Computed values

r2SCAN+rVV10 run on clean Ru(0001), reaction WF4* → WF3* + F* (further dissociation; following WF6 → WF5* + F* and then WF5* → WF4* + F*; the grafted W is bonded to three Ru of the surface), 1.01 nm² cell finished: Bader charge of the reacting Ru atom at the transition state = 0.05 e, Bader charge of the reacting W atom at the transition state = 2.04 e, Bader charge of the reacting F atom at the transition state = -0.68 e
r2SCAN+rVV10 run on clean Cu(111), reaction RuO4 → RuO3* + O* at a full inhibitor layer of 1,2,4-triazole (bound by triazole → C2H2N3* + ½ H2; 5.4 per nm²), 1.48 nm² cell (remark: the inhibitors move aside, over an unknown barrier) finished: Bader charge of the reacting Ru atom at the transition state = 1.73 e, Bader charge of the reacting O atom at the transition state = -1.08 e